| compound | system | theory | remark | axial ⁹¹Zr hyperfine coupling b (A∥ = a + 2b) [MHz] |
|---|---|---|---|---|
| baddeleyite (zirconia) | carbon-vacancy pair (C(O)–V(O)), charge -1, spin 1/2, on the O site with 4 Zr at a mean 2.21 Å and the O site with 3 Zr at a mean 2.09 Å, about C1 symmetry, nucleus: Zr with 5 O at 2.11 to 2.20 Å and 1 C at 2.12 Å, 4.15 Å from the atom with the most spin | PBEsol on HSE06 geometries | hardly checked against measurements for such a metal; the orbital term is left out, and may be large; the isotropic part lacks core polarization | -5.74 |